| Crystal | Space group | Case | Theory | Remark | Result |
|---|---|---|---|---|---|
| outward diffusion of H at the Al-terminated NiAl(100) surface | - | the most weakly bound atom of an adsorbed layer of 10.6 H atoms/nm² (7 per cell), with the others left on the surface, from its most stable site 2.15 to 4.3 Å deep to that up to 2.15 Å deep | RPBE on rescaled rev-vdW-DF2 geometries | not checked against measurements | E_a (overall, without ZPE) 0.51 eV |
| niobium mononitride (NbN) | Fm-3m, no. 225 | stretched along [221], otherwise unconstrained | PBEsol | in r2SCAN the structure is unstable, or nearly so, even before it's strained | tensile stress (true) at 27.5% extension 53.8 GPa; tensile stress (true) at 30% extension 56.1 GPa; tensile stress (true) at 32.5% extension 56.6 GPa; tensile stress (true) at 35% extension 56.0 GPa; tensile stress (true) at 37.5% extension 55.5 GPa; tensile stress (true) at 40% extension 54.5 GPa |
| w-aluminum nitride | - | substitutional Tc impurity at the Al site (TcAl), charge state -2, S = 2, approximately Cs symmetry | PBEsol on HSE06 geometries | - | total aluminum spin population 0.47 electrons; total nitrogen spin population 0.84 electrons; total technetium spin population 2.69 electrons |
| (0001)-oriented wurtzite-phase ZnO, surface-hydroxylated to 5.6 bridging OH groups/nm² | - | C atom (in C5H13InNO; bonded to 2 H and 2 C) of the adsorbed product of the step O-InMe(dmp)* + H2O → O-In(OH)(dmp)* + CH4 (earlier: InMe2(dmp) binds at O-H and loses Me as CH4; dmp = 3-dimethylaminopropyl), coverage 0.92 × 10¹⁴ cm⁻² | r²SCAN on r²SCAN+rVV10 geometries | the slab has an unscreened polarization field; the product may have lower forms | Bader charge on C in the ground state 0.04 e; Bader atomic charge q(C) in the core-hole final state, hole charge counted -1.07 e; adsorbate's uptake of Bader electrons in response to core ionisation (overstates the charge transfer) 0.17 |
| MoO2(acac)2 adsorbed on Mo(110) precovered with 9.1 NH per nm² | - | 1.75 nm² cell, acac: acetylacetonate | r²SCAN+rVV10//rev-vdW-DF2 | the same calculation in rev-vdW-DF2 missed its lab check on clean surfaces; the layer rearranges into a higher form than its reference, and a lower one may exist; an adsorbed state may be short-lived; the layer has a lower arrangement that the search missed | E_ads − E_ads(clean surface), positive if weaker 1.15 eV |
| reaction iPr-dad* → CH3CH(CH3)NCHCH* + CH3CH(CH3)N* on Ni/Si-terminated NiSi(010) (axes b < a < c) | - | iPr-dad: 1,4-diisopropyl-1,4-diazabutadiene | rev-vdW-DF2 | not checked against measurements | reaction energy relative to isolated adsorbed species, without coadsorbate interactions -0.95 eV |
| Al(111) (clean surface) | - | surface Al atom (bonded to 9 Al, and to F of the adsorbate; 0.2 Å above the adsorbate-free surface's top heavy atom) beside reacted hexafluorobutadiene (split into 2 × F (on Al) and C4F4 (on Al)), coverage 0.91 × 10¹⁴ cm⁻² | r²SCAN on r²SCAN+rVV10 geometries | other products may be lower | Bader charge on Al in the ground state 0.92 e; Bader atomic charge q(Al) in the core-hole final state, hole charge counted -0.41 e |
| alpha-quartz germanium oxide | - | substitutional Mg impurity at the Ge site (MgGe), charge +2, spin 2, about C1 symmetry, nucleus: Ge with 4 O at 1.72 to 1.82 Å, 3.42 Å from the atom with the most spin | HSE06 | a lower, rearranged state exists; the ground state is unsure; the isotropic part lacks core polarization | ⁷³Ge principal hyperfine coupling constant of smallest magnitude 4.17 MHz; ⁷³Ge A-tensor principal component (second largest in magnitude) 4.26 MHz; principal ⁷³Ge HFCC of greatest magnitude 4.46 MHz |
| 4H-silicon carbide | - | pair made of a substitutional Mg impurity at the Si site and a substitutional B impurity at the Si site (MgSi–BSi), most stable geometry for each charge state | HSE06 | not checked against measurements | charge-state -2 relaxation volume, Fermi level pinned to the valence band edge 1.4 Å³; defect relaxation volume in charge state -2 at E_F = E_CBM 0.7 Å³; ∂E^f/∂ε_biax, (001) plane, tensile ε > 0, q = -2, E_F = VBM 35 meV/%; lowest slope of formation energy vs. tensile strain among defect orientations, uniaxial stress along [100], charge -2, Fermi level at the valence band maximum -1 meV/%; max. dE_f/dε over orientations (uniaxial stress ∥ [100], tensile ε > 0, q = -2, E_F = E_VBM) 22 meV/% |
| borosilicate glass with four B to 15 Si (modelled as Si30B8O72) | - | reaction Si-O + NH3 → Si-NH2 + H-O of one molecule with one Si-O bond, at one 1.63 Å bond picked for a low transition state and for a low product, with the attacked Si bonded to 4 O, and the leaving O to 1 B and 1 Si at an angle of 137° to the bond, at the transition state | r²SCAN+rVV10 | the glass is a bond-switching model | Bader charge on Si at the site of attack 3.23 e; Bader effective charge of the departing O atom -1.55 e; net atomic charge of the molecule's N from Bader analysis -1.53 e; QTAIM charge of the transferred H atom 0.57 e |
| an O vacancy near the interface of amorphous Al2O3 on monolayer MoS2 | - | 6.2 Å into the amorphous Al2O3 from interface 1, total charge +1, reaction: H in the O vacancy → the vacancy + H on a nearby anion | HISS + transition-state theory with a kT/h prefactor | one path at one site in one model; may include a change elsewhere in the stack; not checked against measurements | log10 of the zero-point-energy-corrected forward reaction frequency in Hz (s⁻¹) at 125 °C -29.0; log10 of the zero-point-energy-corrected forward reaction frequency in Hz (s⁻¹) at 400 °C -11.6; log10 k_−1 (k_−1 in s⁻¹, reverse step, ZPE-corrected) at 125 °C 3.8; log10 k_−1 (k_−1 in s⁻¹, reverse step, ZPE-corrected) at 400 °C 7.7 |
| ruthenium oxide (RuO2) | P42/mnm, no. 136 | Cl interstitial (Cl_i), Cl pushes one O aside and takes its lattice position, HCl/H2 atmosphere at 1 bar of each gas, barring compound formation | r²SCAN+rVV10 on rescaled r²SCAN geometries | not checked against measurements; run without spin, though r2SCAN would give the crystal moments | base-10 logarithm of the solid solubility of chlorine at 100 °C in atoms per matrix atom -86.1; base-10 logarithm of the solid solubility of chlorine at 400 °C in atoms per matrix atom -50.0; base-10 logarithm of the solid solubility of chlorine at 800 °C in atoms per matrix atom -33.2 |